DFT results

An O atom (bonded to 2 In and 1 Ga; to 1 In, 1 Ga and 1 Zn without the defect; 3.46 Å from the defect) at interstitial H (charge +1; as a hydroxyl; nearest metals Zn at 2.5 Å, Ga at 2.6 Å, In at 2.6 Å, In at 2.7 Å and In at 2.7 Å) in amorphous In-Ga-Zn oxide (In:Ga:Zn = 2:3:1) was studied in HSE06 on r²SCAN geometries (remark: such values missed their lab check; a learned potential made the glass), where its quadrupole coupling C_Q of ¹⁷O equals 3.33 MHz.
An O atom (bonded to 1 In, 1 Ga and 1 Zn; 2.54 Å from the defect) at an O vacancy with one H 2.0 Å away (charge -1; as H on metal; the missing O was bonded to 3 In and 1 Ga; the metals nearest to the vacant site are Ga at 1.8 Å, In at 1.8 Å, In at 2.2 Å, In at 2.4 Å and Ga at 3.8 Å) in amorphous 3:2:1 indium-gallium-zinc oxide was studied in HSE06 on r²SCAN geometries (remark: such values missed their lab check; a learned potential made the glass; it may ionize in a larger cell; metals trap two of the electrons, and in HSE06 such forms are almost never as stable as charge +1), where its quadrupole coupling C_Q of ¹⁷O equals 5.50 MHz.
An O atom (bonded to 4 In; 3.71 Å from the defect) at an O vacancy holding two H (charge +2; as one H on metal and a hydroxyl; the missing O was bonded to 2 In and 2 Zn; nearest metals Zn at 2.2 Å, In at 2.2 Å, Zn at 2.3 Å, In at 2.6 Å and In at 2.9 Å) in amorphous In-Zn mixed oxide with a molar In-to-Zn ratio of 2:1 was studied in DFT (r2SCAN) (remark: such values missed their lab check; a learned potential made the glass; includes a lasting rearrangement of the glass), where its quadrupole coupling C_Q of ¹⁷O equals 2.22 MHz and its field-gradient asymmetry η equals 0.86.
Within LAK on r²SCAN geometries, an O atom (bonded to 2 Ga and 1 Zn at 1.79 to 1.94 Å) in amorphous Ga-Zn oxide (Ga:Zn = 2:1) (defect-free, quenched sample 8) (remark: such values missed their lab check; a learned potential made the glass) is found to have a quadrupole coupling C_Q of ¹⁷O of 4.68 MHz.
An O atom (bonded to 2 In and 2 Ga; 3.70 Å from the defect) at interstitial H (charge -1; as a hydroxyl; nearest metals Ga at 2.4 Å, Ga at 2.5 Å, Ga at 2.6 Å, Ga at 2.6 Å and In at 2.8 Å) in amorphous In-Ga mixed oxide with a molar In-to-Ga ratio of 1:2 was studied in LAK on r²SCAN geometries (remark: such values missed their lab check; a learned potential made the glass; metals trap two of the electrons, and in HSE06 such forms are almost never as stable as charge +1; includes a lasting rearrangement of the glass), where its quadrupole coupling C_Q of ¹⁷O equals -2.62 MHz.
An O atom (bonded to 3 Ga; 2.86 Å from the defect) (the lower in coupling of 2 such) at interstitial H (charge +1; as a hydroxyl; nearest metals Ga at 2.3 Å, Ga at 2.4 Å, Ga at 2.4 Å, Ga at 2.5 Å and Ga at 2.9 Å) in amorphous Ga2O3 was studied in HSE06 on r²SCAN geometries (remark: such values missed their lab check; a learned potential made the glass), where its quadrupole coupling C_Q of ¹⁷O equals 5.39 MHz.
Within HSE06 on r²SCAN geometries, an O atom (bonded to 1 In, 2 Ga and 1 Zn; 3.38 Å from the defect) at interstitial H (charge -1; as a hydroxyl; nearest metals Ga at 2.4 Å, In at 2.4 Å, Ga at 2.5 Å, Zn at 2.6 Å and Ga at 2.7 Å) in amorphous 1:4:1 indium-gallium-zinc oxide (remark: such values missed their lab check; a learned potential made the glass; metals trap two of the electrons, and in HSE06 such forms are almost never as stable as charge +1) is found to have a quadrupole coupling C_Q of ¹⁷O of -2.50 MHz.
Within DFT (r2SCAN), an O atom (bonded to 1 In and 2 Ga; 2.94 Å from the defect) at interstitial H (charge +1; as a hydroxyl; nearest metals In at 2.5 Å, Ga at 2.6 Å, In at 2.6 Å, Ga at 2.8 Å and In at 2.8 Å) in amorphous In-Ga mixed oxide with a molar In-to-Ga ratio of 2:1 (remark: such values missed their lab check; a learned potential made the glass) is found to have a quadrupole coupling C_Q of ¹⁷O of 6.46 MHz and a field-gradient asymmetry η of 0.16.
Within DFT (r2SCAN), an O atom (bonded to 3 Ga; 2.67 Å from the defect) at an O vacancy (charge 0; the missing O was bonded to 2 Ga and 1 Zn; nearest metals Ga at 1.6 Å, Ga at 1.7 Å, Zn at 2.6 Å, Ga at 3.0 Å and Ga at 3.3 Å) in amorphous Ga-Zn mixed oxide with a molar Ga-to-Zn ratio of 5:1 (remark: such values missed their lab check; a learned potential made the glass) is found to have a quadrupole coupling C_Q of ¹⁷O of 4.75 MHz and a field-gradient asymmetry η of 0.57.
Within DFT (r2SCAN), an O atom (bonded to 4 In; 3.50 Å from the defect) at an O vacancy (charge 0; the missing O was bonded to 3 In; nearest metals In at 1.6 Å, In at 1.7 Å, In at 2.0 Å and In at 3.8 Å) in amorphous In-Zn mixed oxide with a molar In-to-Zn ratio of 5:1 (remark: such values missed their lab check; a learned potential made the glass) is found to have a quadrupole coupling C_Q of ¹⁷O of 1.83 MHz and a field-gradient asymmetry η of 0.87.